1. Cu3Au-type TiPt3: RPA@r2SCAN formation energy from the elements -0.9 eV/atom
2. hexagonal Hf2FeCo3 (space group #194): PET-OMat-S (machine-learned potential) formation energy from the elements -0.4 eV/atom
3. MoRu6Co (space group Cmm2): DFT-LDA (remark: doubtful: it includes the strain energy of another functional's geometry) formation energy from the elements 0.0 eV/atom
4. orthorhombic BeCu2PbSe4 (space group #39): MACE-MPA-0 (machine-learned potential) formation energy from the elements -0.3 eV/atom
5. hexagonal BaHgSi (space group #194): rMS-RPBEl formation energy from the elements -0.4 eV/atom
6. rhombohedral Sn3CuNi2 (space group #167): rMS-RPBEl (remark: doubtful: it includes the strain energy of another functional's geometry) formation energy from the elements -0.2 eV/atom
7. tetragonal LiBSe2 (space group #122): r2SCAN meta-GGA formation energy from the elements -0.7 eV/atom
8. cubic HfFeHg4 (space group #216): SevenNet-l3i5 (machine-learned potential) formation energy from the elements 0.6 eV/atom